Computed values

DFT (PBEsol) run on rhombohedral Ni2Co3CuS8 (space group R3m), Mn_Ni (4-fold site), sublattice concentration 1/4 finished: density of states within about 0.4 eV of the Fermi energy = 0.488 states/eV per atom, degree of spin polarisation around EF = -0.07 %, total spin magnetic moment of the cell = 2.071 μB, max. atomic spin moment ms = 2.354 μB
vdW-DF2 run on AgSO4 (space group I-4), N substituting for O, 1 in 16 finished: density of states within about 0.4 eV of the Fermi energy = 0.338 states/eV per atom
HSE06 hybrid DFT run on monoclinic FeTi5N6 (space group C2/m), Fe_Ti^0 (site 3 of 3), cell size N_atoms = 36 (remark: not the ground state) finished: density of states within about 0.4 eV of the Fermi energy = 0.221 states/eV per atom, degree of spin polarisation around EF = -13.32 %, total spin magnetic moment of the cell = 16.08 μB, max. atomic spin moment ms = 3.530 μB
DFT (PBEsol) run on cubic InFe7CN (space group F-43m) finished: density of states within about 0.4 eV of the Fermi energy = 1.124 states/eV per atom, degree of spin polarisation around EF = -27.37 %, Voigt–Reuss–Hill shear modulus = 98.10 GPa, Young's modulus E in the Hill approximation = 259.3 GPa, ω_max(Γ) of the simulation cell = 720.3 cm-1, max. atomic spin moment ms = 3.090 μB
r2SCAN+rVV10 run on trigonal IrWNbO9 (space group P3) finished: density of states within about 0.4 eV of the Fermi energy = 0.326 states/eV per atom
HSE06 hybrid DFT run on rhombohedral Ni3C, Cl_C, doped with 12.5% chlorine finished: density of states within about 0.4 eV of the Fermi energy = 0.340 states/eV per atom
r2SCAN+SOC run on cubic Ru3TaB (space group Pm-3m), Ru_B^0, cell size N_atoms = 40 finished: density of states within about 0.4 eV of the Fermi energy = 0.453 states/eV per atom
r2SCAN meta-GGA run on tetragonal NiPtFe2N (space group P4/mmm), Ru_Fe, sublattice concentration 1/12 finished: density of states within about 0.4 eV of the Fermi energy = 0.614 states/eV per atom, degree of spin polarisation around EF = -59.75 %, total spin magnetic moment of the cell = 38.97 μB, max. atomic spin moment ms = 2.941 μB
MS-B86bl run on rhombohedral Cd2BaLi2Ge2 (space group R-3m), Ga_Ge, sublattice concentration 1/8 finished: density of states within about 0.4 eV of the Fermi energy = 0.292 states/eV per atom
HSE06 hybrid DFT run on monoclinic Sn7Ru2La3 (space group P2/m), v_La^0 (next to 4 Ru and 10 Sn), cell size N_atoms = 24 finished: density of states within about 0.4 eV of the Fermi energy = 0.462 states/eV per atom
DFT-LDA run on tetragonal ZrTi2HfO (space group P4/mmm) finished: density of states within about 0.4 eV of the Fermi energy = 0.957 states/eV per atom
MS-B86bl run on 4H-NbSe2 finished: density of states within about 0.4 eV of the Fermi energy = 0.719 states/eV per atom
DFT (PBEsol) run on monoclinic InAu3Pd3Sb (space group Pm) finished: density of states within about 0.4 eV of the Fermi energy = 0.421 states/eV per atom, Voigt–Reuss–Hill shear modulus = 26.05 GPa, Young's modulus E in the Hill approximation = 73.95 GPa, ω_max(Γ) of the simulation cell = 164.9 cm-1, mixing enthalpy with respect to P-6m2 Pd6InSb and P-6m2 Au6InSb = -25.30 meV per atom, Voigt-Reuss-Hill Poisson ratio ν_VRH = 0.419
r2SCAN meta-GGA run on cubic Al3Fe2Si (space group Fd-3m), In_Fe, sublattice concentration 1/8 (remark: doubtful: the average over energy may be far from the value at the Fermi level itself, and can even change the other way) finished: density of states within about 0.4 eV of the Fermi energy = 0.480 states/eV per atom
r2SCAN meta-GGA run on tetragonal SnSc10SiSe8 (space group P4/m) finished: density of states within about 0.4 eV of the Fermi energy = 0.486 states/eV per atom, mixing enthalpy with respect to I4/m Sc5SnSe4 and I4/m Sc5SiSe4 = 0.848 meV per atom
MVS run on tetragonal RhV (space group P4/mmm) finished: density of states within about 0.4 eV of the Fermi energy = 1.039 states/eV per atom